Computed values

LDA gives AlB2N3 (#42) a volume of 10.1 Å³ per atom.
PET-OMAD-S (machine-learned potential) predicts that L12 NbZn3 (Pm-3m) has a shear modulus (Hill average) of 70.76 GPa, a Young's modulus (Hill average) of 180.4 GPa, an elastic constant C11 of 204.4 GPa, an elastic constant C12 of 97.99 GPa, an elastic constant C44 of 85.65 GPa and a Poisson's ratio (Hill average) of 0.275.
GGA-PBE gives fluorite-type tin dioxide (#225) (remark: doubtful) a density of states within about 0.2 eV of the Fermi level of 0.010 states/eV per atom and an energy relative to the C2/c structure of 0.050 meV/atom.
GGA-PBE gives BiPb2GaO6 (#225) (fixed ScPb2BiO6 cell) (remark: doubtful) a density of states within about 0.2 eV of the Fermi level of 0.140 states/eV per atom.